Computed values

We ran HSE06 hybrid DFT on In on Ga's site next to interstitial F in wurtzite GaN in P63mc (charge 0, spin 1/2, about C1 symmetry, nucleus: Ga with 4 N at 1.93 to 1.99 Å and 1 F at 2.01 Å, 1.99 Å from the atom with the most spin) (remark: this charge is never the stable one) and found that its e²qQ/h for ⁶⁹Ga is -17.0 MHz, its asymmetry parameter η is 0.77, its site spin magnetisation (Voronoi-cell integration) is -0.008 electrons, its net s-electron spin within the atom's projector augmented-wave sphere is -0.003 electrons, its local p-channel spin population (PAW-sphere projection) is -0.008 electrons and its d-orbital spin population in the atom's PAW sphere is 0.001 electrons.

When a silicon–zinc defect pair (Si_{Ga}–Zn_{Ga}) in beta-gallium oxide in C2/m (charge +1, spin 1/2, on the Ga site with 4 O at a mean 1.84 Å and the Ga site with 4 O at a mean 1.84 Å, about C1 symmetry, nucleus: Ga with 4 O at 1.82 to 1.87 Å, 3.26 Å from the atom with the most spin) is calculated with PBEsol on HSE06 geometries (remark: the sign means little, as η is near 1), the e²qQ/h for ⁶⁹Ga is 18.9 MHz.

We ran r2SCAN on HSE06 geometries on a gallium–niobium defect pair (Ga_{Sn}–Nb_{Sn}) in rutile tin dioxide in P42/mnm (charge +1, spin 1/2, about Cs symmetry, nucleus: Ga with 5 O at 1.91 to 2.17 Å, part of the defect, 2.17 Å from the atom with the most spin) and found that its e²qQ/h for ⁶⁹Ga is 25.3 MHz and its site spin magnetisation (Voronoi-cell integration) is -0.008 electrons.

We ran r2SCAN on HSE06 geometries on Re on Ga's site in InGaZnO4 in P2/m (Ga and Zn ordered in rows, charge +1, spin 3/2, about C1 symmetry, nucleus: Ga with 5 O at 1.85 to 2.21 Å, 3.5 Å from the atom with the most spin) and found that its e²qQ/h for ⁶⁹Ga is 12.8 MHz and its site spin magnetisation (Voronoi-cell integration) is 0.022 electrons.